Crystal & Symmetry & System & Functional & Remark & Result \\
\hline
Cd2Zn5Te7 & R3m & - & MS-B86bl & doubtful: it includes the strain energy of another functional's geometry & energy of formation -0.42 eV per atom \\
HgGaSSe & #160 & - & optB88-vdW & - & density of states within about 0.2 eV of the Fermi level 0.571 states/eV per atom \\
ordered HfTe0.5Se0.5 & #7 & - & LDA & - & calculated band gap 0.00 eV \\
ScIn2Ga2N5 & R3m & - & GGA-PBEsol & - & volume 13.6 Å³ per atom \\
GeSi5 & #156 & at p = 0.5 GPa & GGA-PBEsol & - & calculated band gap 0.42 eV \\
Ga5PAsSb3 & R3m & +1.5% uniaxial strain along [11-20], other dimensions held & GGA-PBEsol & - & lowest optical phonon at the zone centre (negative if imaginary) 34.75 cm⁻¹ \\
Ag4TiGeS6 & P1 & - & r²SCAN & - & volume 22.4 Å³ per atom \\
NbFeCoSi & F-43m & - & PBEsol+SOC & - & net moment 0.49 μB per atom \\